Simulation summary

* CaNbSi2O7 [C2]: hybrid DFT (HSE06) electronic dielectric constant 3.26, refr. index 1.81, birefringence Δn 0.031, sub-bandgap reflectance 0.082, electronic polarizability volume 13.7 Å³ per formula unit
* Ga2Se2S [Imm2], at 300 K: r²SCAN+rVV10 third-order anharmonic force in classically sampled thermal configurations as a percent of the harmonic force 18, four-phonon scattering as a percentage of all scattering of heat-carrying phonons 13, tunnelling contribution as a percentage of thermal conductivity 1
* baddeleyite (ZrO2): DFT (r2SCAN) constant-volume specific heat (Cv, 298 K) 0.457 kJ/(kg K)
* FeCoAl12 [Amm2]: DFT (r2SCAN) maximum phonon frequency 463 cm^-1, average phonon frequency ⟨ω⟩ 252 cm^-1, T_D derived from the average phonon frequency 483 K, maximum phonon gap 0 cm^-1, zero-point energy 46.8 meV/atom, constant-volume specific heat (Cv, 298 K) 0.697 kJ/(kg K)
* defect chalcopyrite ZnGa2S4, T = 600 K: DFT (r2SCAN) third-order anharmonic force in classically sampled thermal configurations as a percent of the harmonic force 24, four-phonon scattering as a percentage of all scattering of heat-carrying phonons 14, tunnelling contribution as a percentage of thermal conductivity 2
* BaLa2Ge2S8 [Cc]: r²SCAN+rVV10 and r²SCAN maximum thickness-shear electromechanical coupling coefficient k² 3.7 %, maximum effective transverse piezoelectric stress constant of a clamped thin film 0.32 C m⁻², maximum energy harvesting figure of merit 0.94 GPa
* tetragonal YOF, electrons: HSE06+SOC Seebeck coefficient α for a doping density of 1e+18/cm³ at 600 K -568 uV/K, Seebeck coefficient α for a doping density of 1e+19/cm³ at 600 K -375 uV/K, Seebeck coefficient α for a doping density of 1e+20/cm³ at 600 K -219 uV/K, Seebeck coefficient α for a doping density of 1e+21/cm³ at 600 K -144 uV/K
* Ga3VO7 [R3m]: DFT (r2SCAN) max. EO coefficient r_ij 4.62 pm/V, largest product of the cubed refractive index and the Pockels coefficient 35.3 pm/V, highest n³r normalized by the relative permittivity in the field direction 4.17 pm/V